First-principles data

- SnGaZnAs3 (Cm), temperature: 300: Boltzmann equation in r²SCAN+rVV10 average κ_lat (r2SCAN+vdW, 300 K) 19.3 W/(m K), lattice contribution to the thermal conductivity along the least conducting axis at 300 K, calculated by solving the BTE with the r²SCAN functional 17.46 W/(m K), ratio of κL in the most conductive direction to that in the least conductive at 300 K (Boltzmann transport, r²SCAN) 1.25, mean fractional phonon linewidth at T = 300 K from r²SCAN Boltzmann transport calculations 0.90 %, off-diagonal share of the lattice thermal conductivity at 300 K from r2SCAN Boltzmann transport 0.00 %
- ZnCsP (Cmce), temperature: 300: Boltzmann equation in r²SCAN+rVV10 average κ_lat (r2SCAN+vdW, 300 K) 1.46 W/(m K), lattice contribution to the thermal conductivity along the least conducting axis at 300 K, calculated by solving the BTE with the r²SCAN functional 0.89 W/(m K), ratio of κL in the most conductive direction to that in the least conductive at 300 K (Boltzmann transport, r²SCAN) 1.99, mean fractional phonon linewidth at T = 300 K from r²SCAN Boltzmann transport calculations 3.25 %, off-diagonal share of the lattice thermal conductivity at 300 K from r2SCAN Boltzmann transport 6.84 %